DFT results

| Formula | Symmetry | System | Functional | Remark | Result | measured |
|---|---|---|---|---|---|---|
| MnPtSe2S2 | - | isolated sheet | WC | - | maximum site-projected spin moment 2.975 μ_B | - |
| cubic cobaltosic oxide | - | oxygen-site carbon (C_O), 12.5% C doping | DFT-PBE | doubtful: the moment doesn't fit the electron count, so bands are partly filled on this k-mesh | total spin moment ms of the cell 5.884 μ_B; maximum site-projected spin moment 2.407 μ_B | - |
| Sc2AlGaN4 | Cm, No. 8 | - | PET-MAD-S 1.6 (machine-learned potential) | - | mean atomic volume 10.1 Å^3/atom | - |
| silicon(IV) oxide (SiO2) | C2/c, No. 15 | - | HSE06@PBE | - | calculated max. energy gap near EF 7.489 eV; calculated E_LUMO − E_HOMO 7.489 eV | SiO2 (phase not stated): band gap = 9.0 eV (300 K) |
| ordered CoGe0.25Si0.75 | Amm2, No. 38 | - | DFT-PBEsol | - | net spin moment 0.20 μ_B/atom | - |
| NaLiLa2Ti4O12 | I4/mmm, No. 139 | - | HSE03 | - | calculated bandgap 3.25 eV | - |
| TaMo3N4 | P-3m1, No. 164 | - | DFT-PBEsol | - | electronic DOS in a window of about ±0.2 eV centered on the Fermi energy 0.352 states/eV per atom; VRH shear modulus G 231.0 GPa; isotropic Young's modulus in the Voigt–Reuss–Hill (VRH) scheme 574.6 GPa; elastic constant C11 638.8 GPa; elastic constant C12 222.1 GPa; elastic constant C13 216.0 GPa | - |
| CuI | P3m1 | sheet, 3 layers | DFT-HSE06 | - | calculated direct band gap 2.995 eV | bulk CuI (sphalerite, F-43m): band gap = 3.06 eV (298 K) |
| (001)-oriented Al4GeO8 surface | C2/m, No. 12 | 7.6 Å thick layer | LAK | - | calculated direct band gap 2.708 eV | - |
| Al10Sb5PAs4 | P1 | neutral Al vacancy (site 4 of 10), 40-atom cell, from the pure elements | DFT-PBEsol | doubtful | defect formation energy 2.89 eV | - |
| PtAg3 | Pm-3m, No. 221 | - | PW91 | - | electronic DOS in a window of about ±0.2 eV centered on the Fermi energy 0.323 states/eV per atom; Fermi-surface average of vF 8.698 10⁵ m/s | - |
| arsenic (As) | - | selenium at a substitutional site (Se_As) in a sheet, in-plane biaxial strain ε = +2%, substitution fraction 1/32 | HSE06+D3(BJ) | - | valence band maximum below the vacuum level 3.96 eV | - |
| (110)-oriented zinc-blende titanium(IV) carbide surface | F-43m, No. 216 | 14.9 Å thick layer | LAK | - | valence band maximum below the vacuum level 3.76 eV | - |
| TiRuSi | - | thin film exposing the (001) face, approximately 7 Å thick, indexed in the ordered unit cell, with C on the outermost Si sites | DFT-PBEsol | - | vacuum work function 2.72 eV | - |
| ordered Ge0.25Si0.75O2 | Cmmm, No. 65 | silicon-site indium (In_Si) (site 2 of 2), 1 out of 6 | DFT (LDA) | doubtful: it includes the strain energy of another functional's geometry | substitution energy E_sub 6.96 eV | - |
| orthorhombic germanium(II) sulfide | - | - | vdW-DF | doubtful: it includes the strain energy of another functional's geometry | heat of formation -0.39 eV atom⁻¹ | formation enthalpy = -69 kJ/mol (orthorhombic) |